Q: What does r2SCAN give for Sc$_2$NiOs$_3$ (R$\bar{3}$m, No. 166)?
A: The shear elastic modulus is 82 GPa and the Young's modulus E is 220 GPa.

Q: What does HSE06 give for Li2AgPO4 (Pmn21)?
A: The heat of formation is -2.0 eV atom⁻¹.

Q: What does at 0 K, r2SCAN give for GeSiS$_4$ (I$\bar{4}$, No. 82)?
A: The max. clamped EO coefficient r$_{ij}$ is 4.34 pm/V, the max. n³r^S/ε (ε parallel to the field) is 6.72 pm/V and the maximum clamped electro-optic figure of merit n³r is 50.7 pm/V.

Task: estimate the r2SCAN result for ZnBeO$_2$ (I$\bar{4}$2d, No. 122) (temperature: 300).
Answer: lattice thermal conductivity along the c axis at 300 K (BTE, r2SCAN) 23.43 W/(m·K)

Q: What does Boltzmann equation in r2SCAN+rVV10, with As's mass set to 121.8 give for AuAsTe (C2/c, No. 15) (temperature: 300, mass of: As, mass: 121.8)?
A: The relative coherence contribution to the lattice thermal conductivity at 300 K (BTE, r2SCAN, one element's mass changed) is 1.80 %, the four-phonon contribution to the total scattering rate of heat-carrying phonons at 300 K with one element's mass modified (BTE, r2SCAN) is 8.4 %, the phonon MFP at 50% κ$_L$ accumulation at 300 K from the r2SCAN BTE with the atomic mass of one element modified is 42.2 nm, the r2SCAN phonon thermal conductivity in the a direction at 300 K from Boltzmann transport theory with one element's mass artificially altered is 4.12 W/(m·K), the b-axis lattice thermal conductivity at 300 K (BTE, r2SCAN) with the atomic mass of one element changed is 1.72 W/(m·K) and the r²SCAN Boltzmann transport lattice thermal conductivity κ$_{lat}$ along c at 300 K with an artificial mass for one element is 4.18 W/(m·K).

Q: What does r2SCAN give for Pb$_2$Sn$_2$Sb$_2$Te (R$\bar{3}$m, No. 166)?
A: The average volume per atom is 32 A^3/atom.

Q: What does r2SCAN give for CuBe$_{18}$BSe$_{20}$ (P2, No. 3)?
A: The r2SCAN Boltzmann-transport lattice thermal conductivity κ$_l$ along the best-conducting direction at 300 K is 33.39 W/(m·K) and the κ$_L$(isotopically pure)/κ$_L$(natural) − 1 (r2SCAN, 300 K) is 25.3 %.

Task: estimate the r2SCAN+rVV10 result for the (1 1 0) surface plane of KGaSe$_2$ (I$\bar{4}$m2, No. 119).
Answer: surface energy per unit area 0.4 J m⁻²

Task: estimate the Boltzmann equation in PET-MAD, on a structure that the potential relaxed and DFT didn't result for anatase-type tin dioxide (I4$_1$/amd, No. 141) (temperature: 300).
Answer: average phonon thermal conductivity at 300 K from Boltzmann transport with an ML potential 23.09 W/(m·K), largest principal value of the lattice thermal conductivity tensor at 300 K (machine learning interatomic potential, phonon BTE) 24.93 W/(m·K), κ$_L$ along the lowest-κ direction at 300 K (MLIP, BTE) 19.42 W/(m·K), κ$_L$ anisotropy (max/min) at 300 K from the phonon BTE with an ML potential 1.28, mean lattice contribution to the thermal conductivity at 300 K with all elements monoisotopic (Boltzmann equation, machine-learnt potential) 23.72 W/(m·K) and average phonon linewidth as a percentage of frequency at 300 K from a BTE calculation with a machine learning potential (MLP) 1.05 %
When SnO2 (P42/mnm) is measured, the thermal conductivity is 30.3 W/(m K) (ceramic, 311 K, 98% SnO2, bulk density 6.62 g/cm3).

Q: What does r2SCAN+U give for TlCuO (P2$_1$/m, No. 11)?
A: The shear elastic modulus is 8 GPa and the Young's modulus E is 22 GPa.

Q: What does r2SCAN give for La2Ti4O11 (P31c)?
A: The heat of formation is -3.5 eV atom⁻¹.

Q: What does r2SCAN give for CuAu$_3$Ga$_2$Al$_2$Te$_8$ (P2, No. 3)?
A: The density is 6.62 g/cc, the energy above the lowest-energy combination of other phases is 31 meV per atom and the cohesive energy of the solid is 3.14 eV atom⁻¹.